N-covered Mo(110) at a coverage of 10.7 N atoms/nm², starting from the clean surface, reaction 1/2 N2(g) → N(surface), cell area 0.84 nm² by r²SCAN+rVV10 (remark: this method missed its lab check; a rebuilt layer, which a real surface needn't reach) => cumulative average reaction energy up to this coverage, starting from zero -1.63 eV, mean energy of reaction for raising the coverage from 7.2 per nm² to this value -1.05 eV
Si0.5Ge0.5(100)-(2×1) with one H on each dimer atom, after exchanging 3.3 H per nm² for F, reaction H(surface) + HF(g) → F(surface) + H2(g), cell area 1.23 nm² by HSE06//r²SCAN+rVV10 (remark: r2SCAN+rVV10 missed its lab check on metals; one random arrangement of the alloy) => cumulative average reaction energy up to this coverage, starting from zero -0.84 eV, mean energy of reaction for raising the coverage from 1.6 per nm² to this value -0.83 eV
1L-MoS2 after S → Cl exchange of 8.6 S per nm², reaction S(surface) + HCl(g) + 1/2 H2(g) → Cl(surface) + H2S(g), cell area 1.40 nm² by HSE06//r²SCAN+rVV10 (remark: not checked against measurements; a rebuilt layer, which a real surface needn't reach) => cumulative average reaction energy up to this coverage, starting from zero 1.24 eV, mean energy of reaction for raising the coverage from 5.7 per nm² to this value 0.63 eV
initially bare Ru(0001), after adsorbing 7.9 F per nm², reaction 1/2 F2(g) → F(surface), 0.76 nm² cell by rev-vdW-DF2//r²SCAN+rVV10 (remark: r2SCAN+rVV10 missed its lab check) => cumulative average reaction energy up to this coverage, starting from zero -3.03 eV, mean energy of reaction for raising the coverage from 5.3 per nm² to this value -2.95 eV
H-covered Pt(111) at a coverage of 22.5 H atoms/nm², starting from the clean surface, reaction 1/2 H2(g) → H(surface), cell area 0.80 nm² by RPBE//r²SCAN+rVV10 (remark: r2SCAN+rVV10 missed its lab check; a rebuilt layer, which a real surface needn't reach; r2SCAN+rVV10's magnetism here may be an artefact) => cumulative average reaction energy up to this coverage, starting from zero -0.16 eV, mean energy of reaction for raising the coverage from 15.0 per nm² to this value 0.04 eV
restructured a-Si3N4 with NH2 and NH groups after substituting Br for 0.9 NH2 groups per nm², reaction NH2(surface) + HBr(g) → Br(surface) + NH3(g), cell area 1.16 nm² by r²SCAN+rVV10 (remark: not checked against measurements; its edge-sharing tetrahedra may be unusually reactive; one patch of a glass that a learned potential made) => cumulative average reaction energy up to this coverage, starting from zero -0.52 eV
rearranged form of fluorinated β-Ga2O3(010), with terminal F and bridging F, after replacing 2.9 O per nm² by 2 F each, reaction O(surface) + F2(g) → 2 F(surface) + 1/2 O2(g), cell area 1.37 nm² by RPBE//r²SCAN+rVV10 (remark: not checked against measurements; a rebuilt layer, which a real surface needn't reach) => cumulative average reaction energy up to this coverage, starting from zero -3.73 eV
rearranged form of amorphous HfO2 with F, after replacing 2.5 O per nm² by 2 F each, reaction O(surface) + F2(g) → 2 F(surface) + 1/2 O2(g), 1.20 nm² cell by r²SCAN+rVV10 (remark: not checked against measurements; a rebuilt layer, which a real surface needn't reach; one patch of a glass that a learned potential made; the slab may be too thin) => cumulative average reaction energy up to this coverage, starting from zero -4.83 eV
F-covered Cu(111) at a coverage of 27.3 F atoms/nm², starting from the clean surface, reaction F(g) → F(surface), cell area 0.66 nm² by r²SCAN+rVV10 (remark: this method missed its lab check; a rebuilt layer, which a real surface needn't reach) => cumulative average reaction energy up to this coverage, starting from zero -3.69 eV
initially bare AlN(10-10), after replacing 1.1 N per nm² by 3 Cl each, reaction N(surface) + 3 HCl(g) → 3 Cl(surface) + NH3(g), cell area 0.93 nm² by HSE06//r²SCAN+rVV10 (remark: not checked against measurements) => cumulative average reaction energy up to this coverage, starting from zero -5.01 eV
germanium (100) surface, initially bare with p(2×2) buckled dimers, with 1.6 × 10¹⁴ N atoms/cm² adsorbed, reaction N(g) → N(surface), cell area 1.28 nm² by RPBE//r²SCAN+rVV10 (remark: r2SCAN+rVV10 missed its lab check on metals; a rebuilt layer, which a real surface needn't reach) => cumulative average reaction energy up to this coverage, starting from zero -4.47 eV
NiAl (110) surface, bare before adsorption, with 13.0 × 10¹⁴ F atoms/cm² adsorbed, reaction HF(g) → F(surface) + 1/2 H2(g), cell area 0.92 nm² by r²SCAN+rVV10 (remark: this method missed its lab check; a rebuilt layer, which a real surface needn't reach) => cumulative average reaction energy up to this coverage, starting from zero -1.66 eV